First-principles data

According to r2SCAN, tetragonal SrAu6Ge2 (P4/mmm) has a Drude plasma energy ħΩ_p of 5.27 eV, a Fermi-surface rms average of vF of 8.49 ×10⁵ m/s, an interconnect figure of merit ρλ of 15.7 ×10⁻¹⁶ Ω m², a min. plasma freq. of 4.85 eV, a ħω_p (max) of 5.47 eV and a resistivity scaling figure of merit ρλ for the best axis of 14.7 ×10⁻¹⁶ Ω m².

According to r2SCAN, orthorhombic Mn3Pd3Au2 (Cmmm) has a Drude plasma energy ħΩ_p of 3.98 eV, a Fermi-surface rms average of vF of 6.84 ×10⁵ m/s, an interconnect figure of merit ρλ of 22.6 ×10⁻¹⁶ Ω m², a min. plasma freq. of 3.68 eV, a ħω_p (max) of 4.16 eV and a resistivity scaling figure of merit ρλ for the best axis of 20.4 ×10⁻¹⁶ Ω m².

According to r2SCAN, orthorhombic Ti4CN2 (Cmcm) has a Drude plasma energy ħΩ_p of 2.32 eV, a Fermi-surface rms average of vF of 2.86 ×10⁵ m/s, an interconnect figure of merit ρλ of 27.8 ×10⁻¹⁶ Ω m², a min. plasma freq. of 1.89 eV, a ħω_p (max) of 2.53 eV and a resistivity scaling figure of merit ρλ for the best axis of 22.0 ×10⁻¹⁶ Ω m².

According to r2SCAN, Ba3Pd2Ag3 (Cmcm) has a Drude plasma energy ħΩ_p of 2.50 eV, a Fermi-surface rms average of vF of 4.67 ×10⁵ m/s, an interconnect figure of merit ρλ of 40.0 ×10⁻¹⁶ Ω m², a min. plasma freq. of 2.21 eV, a ħω_p (max) of 2.76 eV and a resistivity scaling figure of merit ρλ for the best axis of 34.8 ×10⁻¹⁶ Ω m².